Crystal & Symmetry & Theory & Absorption of a small sphere in water (400 to 700 nm) [μm²/μm³] & Absorption of a small sphere in water (700 to 1350 nm) [μm²/μm³] \\
\hline
Ti4Fe3Co2 & P-3m1 & r2SCAN & 10 & 4.4 \\
SrCaZn$_2$Sn$_2$ & P$\bar{3}$m1, no. 164 & r2SCAN & 18 & 2.3 \\
Ca$_2$Pt$_2$Bi & C2/c, no. 15 & r2SCAN & 18 & 6.9 \\
K$_2$Ga$_2$Sn & I4/mmm, no. 139 & r2SCAN & 13 & 6.8 \\
Sc$_2$RuZn$_4$ & P4/nmm, no. 129 & r2SCAN & 13 & 2.9 \\
LaMgZn$_{10}$ & Pmmm, no. 47 & r2SCAN & 11 & 3.6 \\
Ca$_2$RhIrN$_2$ & Pmmm, no. 47 & r2SCAN & 25 & 8.3 \\
Hf3Zr2TaN6 & C2/m & r2SCAN & 43 & 1.1 \\